- Ba4PI2Br3 (Cm): r2SCAN+D3(BJ)-ATM+SOC (remark: doubtful: it includes the strain energy of another functional's geometry) ΔH_mix relative to Ba₄PI₅ (C2/m) and Ba₄PBr₅ (C2/m) 10.58 meV per atom